Simulation summary

With HSE06 on r2SCAN+rVV10 geometries, we obtain for a free-standing HfO2 slab (parent phase: polar orthorhombic Pca21, orientation: (001), cation layers: 6) (polar axis along c, under +1.5% biaxial strain, clean surfaces labeled by the as-cut polarization) (remark: not checked against measurements; the film left that phase as it relaxed, and what it became depends on the search) a (E_slab − N·E_bulk)/(2A), with E_bulk at the same strain as the slab of 1.399 J/m2, a ΔE vs. unstrained bulk m-phase (P21/c) of 485.2 meV per cation and a vacuum level of the positively polarized surface relative to the negatively polarized surface of 0.00 eV.